Simulation summary

According to r2SCAN+D4, β-AgIO3 (orbitals: Ag I O) has a computed band gap of a free layer of 2.47 eV.
According to r2SCAN+rVV10, IrTe2 (space group P-3m1) has a computed band gap of a free layer of 0.00 eV.
According to r2SCAN+rVV10, InSeBr (space group R3m) has a computed band gap of a free layer of 2.22 eV.